the titanium tantalum carbide TiTaC2 [No. 166] (cell parameters taken from ZrTaC2) was studied in LAK, where its DOS within ~0.2 eV of EF equals 0.321 states/eV per atom and its ⟨vF⟩ equals 6.619 10⁵ m/s.
As measured, unstrained LiF (Fm-3m) has an electronic permittivity of 1.9 (table mostly at 300 K) and a refractive index of 1.394. rock-salt lithium fluoride (uniaxial ε_[001] = +1.6%, ε⊥ = 0) was studied in LDA, where its lowest zone-center optical phonon frequency (negative if imaginary) equals 302.1 cm⁻¹, its mean high-frequency relative permittivity equals 2.114, its n∞ (orientational average) equals 1.454 and its extraordinary minus ordinary refractive index equals 0.003.
Within rev-vdW-DF2, WMo2VO8 [Pmm2] (remark: doubtful) is found to have a DOS within ~0.4 eV of EF of 0.171 states/eV per atom.
the strontium niobium oxide Sr4Nb2O9 [No. 164] was studied in MACE-MPA-0 (machine-learned potential), where its formation energy per atom equals -2.96 eV/atom.
Within GGA-PBEsol, the Al-Ni compound AlNi [No. 166] (cell parameters taken from AlCu) is found to have a DOS within ~0.2 eV of EF of 0.469 states/eV per atom, a ⟨vF⟩ of 5.630 10⁵ m/s and a maximum spin magnetic moment on a single atom of 0.000 μ_B.
Within GW (G₀W₀@PBE), perovskite-type rubidium niobate [No. 38] is found to have a computed band gap Eg of 3.50 eV.
A nanosheet of ordered W0.5Mo0.5S2 (uniaxial strain of +2% in the sheet plane, transverse to the shortest primitive vector) was studied in PET-OMat-S (machine-learned potential), where its lowest zone-center optical phonon frequency (negative if imaginary) equals 139.0 cm⁻¹.
lanthanum sesquioxide [No. 191] was studied in MACE-MPA-0 (machine-learned potential), where its energy per atom referenced to the Ia-3 structure equals 265.2 meV per atom.